Simulation summary

[MACE-MPA-0 (machine-learned potential)] TiFe2Sn in P4/mmm, tetragonal: ΔE_f = -0.1 eV atom⁻¹
[SG4] InAu2Sb in P21/m, monoclinic (remark: doubtful: it includes the strain energy of another functional's geometry): ΔE_f = -0.1 eV atom⁻¹
[MACE-MPA-0 (machine-learned potential)] CoNiCu in P3m1, trigonal: ΔE_f = 0.1 eV atom⁻¹
[PBEsol] MgCd3SSe3 in P3m1: ΔE_f = -0.7 eV atom⁻¹
[PET-MAD-S 1.6 (machine-learned potential)] In2PAs in Pm: ΔE_f = -0.4 eV atom⁻¹
[WC] In6GaN7 in R3, rhombohedral (remark: doubtful: it includes the strain energy of another functional's geometry): ΔE_f = -0.2 eV atom⁻¹
[r2SCAN] YAg3Al2 in Cmmm: ΔE_f = -0.3 eV atom⁻¹
[r2SCAN] CsRbCu2F6 in I422: ΔE_f = -2.3 eV atom⁻¹
[RPA@r2SCAN] Hf2TeSH2Br2 in Pm, monoclinic: ΔE_f = -1.2 eV atom⁻¹
[HSE06] CoIrNiSi6 in P3m1, trigonal (remark: doubtful: it includes the strain energy of another functional's geometry): ΔE_f = -0.4 eV atom⁻¹
[r2SCAN-L] V2Ga3Si in Fdd2, orthorhombic (remark: doubtful: it includes the strain energy of another functional's geometry): ΔE_f = -0.1 eV atom⁻¹
[r2SCAN] ordered Tl2Se0.5S0.5 in R-3m, rhombohedral: ΔE_f = -0.4 eV atom⁻¹